Computed values

We ran r2SCAN on monoclinic Hf₅N₆Na (C2/m) and found that its energy of fluorine adsorption with the regularized-restored SCAN (r²SCAN) functional is -2.75 eV.
We ran r2SCAN on monoclinic N₃WY (C2/c) and found that its bulk modulus K is 72 GPa.